Computed values

formula & symmetry & method & atomic volume [Å3/atom] \\
\hline
monoclinic Cd$_{3}$Sn$_{3}$Se$_{2}$Te$_{4}$ & C2/m, No. 12 & HSE06 & 28.6 \\